{"compound": "t-hafnium(IV) oxide", "system": "(100)-oriented surface, 3.5 Å film", "method": "HSE06@PBE", "theoretical smallest direct gap [eV]": 5.737, "measured": "bulk HfO2 (phase not stated): smallest direct gap 5.9 eV"}
{"compound": "Y3Lu2AlO9", "space_group": "P31m", "method": "LDA (VWN)", "hole mass (harmonic mean over directions) [m_e]": 1.034}
{"compound": "metallic silver (Ag)", "space_group": "#166", "system": "(0001)-oriented surface, 7.1 Å film", "method": "EAM (force field)", "surface energy [J/m²]": 0.62, "measured": "Ag (Fm-3m): mean surface energy 1.14 J/m²"}
{"compound": "AsLaPPd2", "space_group": "#107", "method": "LDA", "volume [Å³ per atom]": 17.7}
{"compound": "Al12Nb3Ta", "space_group": "#47", "system": "point defect Ge_Al (site 6 of 6), 8.33% Ge", "method": "r2SCAN", "density of states within about 0.4 eV of the Fermi level [states/eV per atom]": 0.217}
{"compound": "PtS", "space_group": "P42/mmc", "system": "(101) surface, 18.3 Å film", "method": "PET-MAD-S 1.6 (machine-learned potential)", "surface energy [J/m²]": 1.08}
{"compound": "HgSnTi2", "space_group": "#47", "system": "(110)-oriented surface, 4.8 Å film", "method": "LDA", "remark": "doubtful: it includes the strain energy of another functional's geometry", "surface energy [J/m²]": 1.36}
{"compound": "cadmium(II) telluride (CdTe)", "space_group": "#119", "system": "under +0.75% of biaxial strain in the (001) plane", "method": "PBEsol", "lattice constant a [Å]": 4.628, "lattice constant c [Å]": 6.408}
{"compound": "AlGa5N3P3", "space_group": "#156", "system": "point defect O_N (next to 3 Al and 1 Ga), 1 in 9", "method": "PBE+D4", "remark": "doubtful: it includes the strain energy of another functional's geometry", "substitution energy [eV]": -1.54}
{"compound": "As2Cd2Sr", "space_group": "#164", "system": "(0001)-oriented surface, 14.7 Å film", "method": "HSEsol", "theoretical smallest direct gap [eV]": 0.973}
{"compound": "MnO3Zr", "space_group": "#161", "method": "PBEsol", "remark": "not the ground state", "mean electron mass [electron masses]": 2.13}
{"compound": "GaS", "system": "sheet", "method": "GLLB-SC", "theoretical band gap [eV]": 3.67}
{"compound": "SnPbSTe", "space_group": "R3m", "method": "r2SCAN", "volume [Å³ per atom]": 29.8}
{"compound": "AlIn2P3", "space_group": "#44", "system": "(010)-oriented surface, 18.2 Å film", "method": "PBE+D3(BJ)", "ionization potential [eV]": 5.21}
{"compound": "Al2GaN4Sc", "space_group": "#8", "system": "point defect Sc_i^{×}, 32-atom cell, from the pure elements", "method": "PBE", "remark": "doubtful: it includes the strain energy of another functional's geometry", "defect formation energy [eV]": 4.74}
{"compound": "In4S3Se", "space_group": "#6", "method": "optB86b-vdW", "remark": "doubtful: it includes the strain energy of another functional's geometry", "energy of mixing from InS and InSe in the Pnnm structure [meV/atom]": 4.845}